Computed values

Formula & Theory & Remark & Grain boundary energy [J/m²] \\
\hline
asymmetric 35.4° grain boundary (1 -4 1)/(-11 -4 5) (Σ27) in bcc Nb & DFT (r2SCAN) & not checked against measurements; may depend on the cell's size & 1.11 \\